- ScRu<sub>2</sub>RhGa<sub>4</sub> in No. 166: r²SCAN Fermi-level DOS projected onto Sc 3d orbitals (per eV per Sc atom) 0.27, Fermi-level DOS projected onto Ru 4d orbitals (per eV per Ru atom) 0.45, Fermi-level DOS projected onto Rh 4d orbitals (per eV per Rh atom) 0.27, Fermi-level DOS projected onto Ga 4s orbitals (per eV per Ga atom) 0.044, Fermi-level DOS projected onto Ga 4p orbitals (per eV per Ga atom) 0.11
- Hf<sub>3</sub>Ni<sub>4</sub>P<sub>4</sub> in No. 71: r²SCAN Fermi-level DOS projected onto Hf 5d orbitals (per eV per Hf atom) 0.55, Fermi-level DOS projected onto Ni 3d orbitals (per eV per Ni atom) 0.29, Fermi-level DOS projected onto P 3p orbitals (per eV per P atom) 0.096
- Mg<sub>6</sub>Au<sub>2</sub>Al in No. 71: r²SCAN Fermi-level DOS projected onto Au 5d orbitals (per eV per Au atom) 0.035, Fermi-level DOS projected onto Al 3p orbitals (per eV per Al atom) 0.44
- V<sub>4</sub>Cr<sub>3</sub>Fe<sub>2</sub> in No. 164: r²SCAN Fermi-level DOS projected onto V 3d orbitals (per eV per V atom) 0.78, Fermi-level DOS projected onto Cr 3d orbitals (per eV per Cr atom) 0.47, Fermi-level DOS projected onto Fe 3d orbitals (per eV per Fe atom) 0.54
- Ti<sub>4</sub>Rh<sub>5</sub>Al in No. 123: r²SCAN Fermi-level DOS projected onto Ti 3d orbitals (per eV per Ti atom) 1.63, Fermi-level DOS projected onto Rh 4d orbitals (per eV per Rh atom) 0.52, Fermi-level DOS projected onto Al 3p orbitals (per eV per Al atom) 0.13
- WCrB<sub>2</sub> in No. 38: r²SCAN Fermi-level DOS projected onto W 5d orbitals (per eV per W atom) 0.64, Fermi-level DOS projected onto Cr 3d orbitals (per eV per Cr atom) 1.22, Fermi-level DOS projected onto B 2p orbitals (per eV per B atom) 0.090
- LaPtCuSi<sub>2</sub> in No. 119: r²SCAN Fermi-level DOS projected onto La 5d orbitals (per eV per La atom) 0.51, Fermi-level DOS projected onto La 4f orbitals (per eV per La atom) 0.080, Fermi-level DOS projected onto Pt 5d orbitals (per eV per Pt atom) 0.27, Fermi-level DOS projected onto Cu 3d orbitals (per eV per Cu atom) 0.13, Fermi-level DOS projected onto Si 3p orbitals (per eV per Si atom) 0.29
- ScFePd<sub>6</sub> in No. 123: r²SCAN Fermi-level DOS projected onto Sc 3d orbitals (per eV per Sc atom) 0.36, Fermi-level DOS projected onto Fe 3d orbitals (per eV per Fe atom) 0.32, Fermi-level DOS projected onto Pd 4d orbitals (per eV per Pd atom) 0.51
- Cu<sub>3</sub>AsSe<sub>4</sub> in No. 31: r²SCAN Fermi-level DOS projected onto Cu 3d orbitals (per eV per Cu atom) 0.12, Fermi-level DOS projected onto As 4s orbitals (per eV per As atom) 0.12, Fermi-level DOS projected onto As 4p orbitals (per eV per As atom) 0.018, Fermi-level DOS projected onto Se 4p orbitals (per eV per Se atom) 0.20
- B11 TiAg in No. 129: r²SCAN Fermi-level DOS projected onto Ti 3d orbitals (per eV per Ti atom) 0.37, Fermi-level DOS projected onto Ag 4d orbitals (per eV per Ag atom) 0.026
- MnCu<sub>6</sub>Au<sub>12</sub> in No. 148: r²SCAN Fermi-level DOS projected onto Mn 3d orbitals (per eV per Mn atom) 0.28, Fermi-level DOS projected onto Cu 3d orbitals (per eV per Cu atom) 0.096, Fermi-level DOS projected onto Au 5d orbitals (per eV per Au atom) 0.071
- intermetallic Ti6AlBi in Amm2: r²SCAN Fermi-level DOS projected onto Ti 3d orbitals (per eV per Ti atom) 0.84, Fermi-level DOS projected onto Al 3p orbitals (per eV per Al atom) 0.24, Fermi-level DOS projected onto Bi 6s orbitals (per eV per Bi atom) 0.005, Fermi-level DOS projected onto Bi 6p orbitals (per eV per Bi atom) 0.093
- Ta6RhIr in Pm-3: r²SCAN Fermi-level DOS projected onto Ta 5d orbitals (per eV per Ta atom) 0.31, Fermi-level DOS projected onto Rh 4d orbitals (per eV per Rh atom) 0.28, Fermi-level DOS projected onto Ir 5d orbitals (per eV per Ir atom) 0.19
- Sr<sub>4</sub>Zn<sub>3</sub>Sb<sub>8</sub> in No. 121: r²SCAN+rVV10 Fermi-level DOS projected onto Sr 4d orbitals (per eV per Sr atom) 0.30, Fermi-level DOS projected onto Zn 3d orbitals (per eV per Zn atom) 0.025, Fermi-level DOS projected onto Sb 5s orbitals (per eV per Sb atom) 0.034, Fermi-level DOS projected onto Sb 5p orbitals (per eV per Sb atom) 0.82
- Mg<sub>3</sub>PtZn in No. 59: r²SCAN Fermi-level DOS projected onto Pt 5d orbitals (per eV per Pt atom) 0.18, Fermi-level DOS projected onto Zn 3d orbitals (per eV per Zn atom) 0.008
- Lu<sub>3</sub>Pd<sub>5</sub> in No. 63: r²SCAN Fermi-level DOS projected onto Lu 5d orbitals (per eV per Lu atom) 0.39, Fermi-level DOS projected onto Lu 4f orbitals (per eV per Lu atom) 0.001, Fermi-level DOS projected onto Pd 4d orbitals (per eV per Pd atom) 0.099
- BaAgAu2Zn in I-4m2: r²SCAN Fermi-level DOS projected onto Ba 5d orbitals (per eV per Ba atom) 0.72, Fermi-level DOS projected onto Ag 4d orbitals (per eV per Ag atom) 0.036, Fermi-level DOS projected onto Au 5d orbitals (per eV per Au atom) 0.066, Fermi-level DOS projected onto Zn 3d orbitals (per eV per Zn atom) 0.005
- LaCo3Ge2 in P63/mmc: r²SCAN Fermi-level DOS projected onto La 5d orbitals (per eV per La atom) 0.57, Fermi-level DOS projected onto La 4f orbitals (per eV per La atom) 0.081, Fermi-level DOS projected onto Co 3d orbitals (per eV per Co atom) 1.36, Fermi-level DOS projected onto Ge 4s orbitals (per eV per Ge atom) 0.022, Fermi-level DOS projected onto Ge 4p orbitals (per eV per Ge atom) 0.25
- hexagonal Laves phase CaMg<sub>2</sub>: r²SCAN Fermi-level DOS projected onto Ca 3d orbitals (per eV per Ca atom) 0.68
- Ca3IrZn2 in Pnma: r²SCAN Fermi-level DOS projected onto Ca 3d orbitals (per eV per Ca atom) 0.46, Fermi-level DOS projected onto Ir 5d orbitals (per eV per Ir atom) 0.36, Fermi-level DOS projected onto Zn 3d orbitals (per eV per Zn atom) 0.008
- Mn<sub>3</sub>Be<sub>2</sub>Si<sub>4</sub> in No. 15: r²SCAN Fermi-level DOS projected onto Mn 3d orbitals (per eV per Mn atom) 0.38, Fermi-level DOS projected onto Si 3p orbitals (per eV per Si atom) 0.016
- Fe<sub>2</sub>Ni in No. 71: r²SCAN Fermi-level DOS projected onto Fe 3d orbitals (per eV per Fe atom) 0.43, Fermi-level DOS projected onto Ni 3d orbitals (per eV per Ni atom) 0.40
- NiPd5Zn4 in P4/mmm: r²SCAN Fermi-level DOS projected onto Ni 3d orbitals (per eV per Ni atom) 1.46, Fermi-level DOS projected onto Pd 4d orbitals (per eV per Pd atom) 0.17, Fermi-level DOS projected onto Zn 3d orbitals (per eV per Zn atom) 0.006
- ScHfAu in No. 99: r²SCAN Fermi-level DOS projected onto Sc 3d orbitals (per eV per Sc atom) 0.87, Fermi-level DOS projected onto Hf 5d orbitals (per eV per Hf atom) 0.70, Fermi-level DOS projected onto Au 5d orbitals (per eV per Au atom) 0.088
- Au<sub>3</sub>Ga<sub>2</sub>Te<sub>4</sub> in No. 15: r²SCAN+rVV10 Fermi-level DOS projected onto Au 5d orbitals (per eV per Au atom) 0.066, Fermi-level DOS projected onto Ga 4s orbitals (per eV per Ga atom) 0.016, Fermi-level DOS projected onto Ga 4p orbitals (per eV per Ga atom) 0.031, Fermi-level DOS projected onto Te 5s orbitals (per eV per Te atom) 0.004, Fermi-level DOS projected onto Te 5p orbitals (per eV per Te atom) 0.21
- RhBiAs in No. 14: r²SCAN Fermi-level DOS projected onto Rh 4d orbitals (per eV per Rh atom) 0.055, Fermi-level DOS projected onto Bi 6s orbitals (per eV per Bi atom) 0.008, Fermi-level DOS projected onto Bi 6p orbitals (per eV per Bi atom) 0.052, Fermi-level DOS projected onto As 4s orbitals (per eV per As atom) 0.009, Fermi-level DOS projected onto As 4p orbitals (per eV per As atom) 0.053
- LaAg<sub>2</sub>In<sub>2</sub> in No. 139: r²SCAN Fermi-level DOS projected onto La 5d orbitals (per eV per La atom) 1.13, Fermi-level DOS projected onto La 4f orbitals (per eV per La atom) 0.099, Fermi-level DOS projected onto Ag 4d orbitals (per eV per Ag atom) 0.064, Fermi-level DOS projected onto In 5s orbitals (per eV per In atom) 0.057, Fermi-level DOS projected onto In 5p orbitals (per eV per In atom) 0.55
- ScZr2P2 in P4/mbm: r²SCAN Fermi-level DOS projected onto Sc 3d orbitals (per eV per Sc atom) 0.67, Fermi-level DOS projected onto Zr 4d orbitals (per eV per Zr atom) 0.63, Fermi-level DOS projected onto P 3p orbitals (per eV per P atom) 0.043
- MgCu<sub>3</sub>Si<sub>2</sub> in No. 71: r²SCAN Fermi-level DOS projected onto Cu 3d orbitals (per eV per Cu atom) 0.11, Fermi-level DOS projected onto Si 3p orbitals (per eV per Si atom) 0.47
- V6MoCr3 in P21/m: r²SCAN Fermi-level DOS projected onto V 3d orbitals (per eV per V atom) 0.95, Fermi-level DOS projected onto Mo 4d orbitals (per eV per Mo atom) 0.44, Fermi-level DOS projected onto Cr 3d orbitals (per eV per Cr atom) 0.68
- LaPd<sub>2</sub>In in No. 194: r²SCAN Fermi-level DOS projected onto La 5d orbitals (per eV per La atom) 0.58, Fermi-level DOS projected onto La 4f orbitals (per eV per La atom) 0.072, Fermi-level DOS projected onto Pd 4d orbitals (per eV per Pd atom) 0.16, Fermi-level DOS projected onto In 5s orbitals (per eV per In atom) 0.042, Fermi-level DOS projected onto In 5p orbitals (per eV per In atom) 0.66
- NbRhIrPt in No. 47: r²SCAN Fermi-level DOS projected onto Nb 4d orbitals (per eV per Nb atom) 0.29, Fermi-level DOS projected onto Rh 4d orbitals (per eV per Rh atom) 0.88, Fermi-level DOS projected onto Ir 5d orbitals (per eV per Ir atom) 0.73, Fermi-level DOS projected onto Pt 5d orbitals (per eV per Pt atom) 0.55